With r2SCAN+SOC, we obtain for the point defect Sb_{Se} (site 2 of 2) in orthorhombic ordered PbS0.5Se0.5 [Pmmm] (1 in every 6 substituted) a ΔE_sub of 1.82 eV.
With MACE-MPA-0 (machine-learned potential), we obtain for the point defect Hf_{Zr} in tetragonal In2Cu2Pd2TiZr [P-4m2] (1 in every 4 substituted) a ΔE_sub of 0.12 eV.
Calculations on Al substituting for Si in Hf6NiSi2 [P-62m] (1 in 6) with DFT (r2SCAN) yield a ΔE_sub of 1.00 eV.
Calculations on the point defect Hf_{La} (site 1 of 2) in hexagonal SnZnLa [P6_3/mmc] (1 in every 12 substituted) with rev-vdW-DF2 (remark: doubtful: it includes the strain energy of another functional's geometry) yield a ΔE_sub of 2.40 eV.
With DFT (r2SCAN), we obtain for the point defect Li_{Au} in rhombohedral InAuPdLa [R3m] (1 in every 8 substituted) a ΔE_sub of 0.67 eV.
Calculations on the point defect Ag_{Pt} in tetragonal Ga4Zn3PtBa2 [P-4m2] (1 in every 4 substituted) with DFT (r2SCAN) yield a ΔE_sub of 1.28 eV.
With SevenNet-l3i5 (machine-learned potential), we obtain for In substituting for Al in Sc2Pd3Al [P-3m1] (1 in 8) a ΔE_sub of 0.08 eV.
With hybrid DFT (HSE06), we obtain for the point defect P_{As} (5-fold site) in triclinic Ni3PdTiZrHfAs4 [P1] (1 in every 12 substituted) (remark: doubtful: it includes the strain energy of another functional's geometry) a ΔE_sub of -0.40 eV.
With DFT-PBEsol, we obtain for the point defect P_{As} in tetragonal ScY2As2 [P4/mbm] (1 in every 12 substituted) a ΔE_sub of -0.19 eV.
With PET-OMat-S (machine-learned potential), we obtain for the point defect Hg_{Ga} (3-fold site) in tetragonal Ga6Sr [P4/mmm] (1 in every 24 substituted) a ΔE_sub of 0.21 eV.
With hybrid DFT (HSE06), we obtain for the point defect P_{Ge} (site 3 of 5) in monoclinic Ge5Si2C [Pm] (1 in every 20 substituted) (remark: doubtful: it includes the strain energy of another functional's geometry) a ΔE_sub of 0.93 eV.
With DFT (r2SCAN), we obtain for Al substituting for Te in BaH2TeO2F4 [Pmn21] (1 in 4) a ΔE_sub of -3.90 eV.
With DFT (r2SCAN), we obtain for the point defect Co_{Pt} in tetragonal PtRuHfSi2 [I-4m2] (1 in every 5 substituted) a ΔE_sub of 0.39 eV.
Calculations on the point defect Mn_{Ge} (site 1 of 2) in orthorhombic GeS2 [Fdd2] (1 in every 12 substituted) with MACE-MPA-0 (machine-learned potential) (remark: doubtful: it relaxed to a cell whose proportions differ from the given one's by over 8%) yield a ΔE_sub of 0.41 eV.
With hybrid DFT (HSE06), we obtain for the point defect Cd_{Al} (next to 6 Al, 3 Co, 4 Rh and 1 Ru) in monoclinic Al5Co2Rh2Ru [Cm] (1 in every 15 substituted) a ΔE_sub of 2.93 eV.
Calculations on P substituting for Se in Pb2SeTe [R3m] (1 in 7) with hybrid DFT (HSE06) (remark: doubtful: it includes the strain energy of another functional's geometry) yield a ΔE_sub of 2.26 eV.